Formula	System	Method	Remark	C 1s core-level binding energy (CLBE, from the surface's pre-adsorption vacuum level, aligned to one measured peak) [eV]
silylated SiO₂ (α-cristobalite, (101) face) with 2.4 –OSi(CH₃)₃ and 2.4 residual OH per nm²	surface C atom (bonded to 3 H, and to C of the adsorbate; 0.1 Å below the adsorbate-free surface's top heavy atom) beside reacted MeCHO (turned into C3H7O (with CH3 from the slab, on Si)), surface coverage 0.61 nm⁻²	HSE06 ΔSCF on r2SCAN+rVV10 geometries	its lab check passed, but had no case like this; one of several forms of this termination; other products may be lower	289.68